Computed values

When Al2CoRu in P4/mmm is calculated with RPBE, the mixing enthalpy with respect to Pm-3m AlRu and Pm-3m AlCo is -10.7 meV/atom.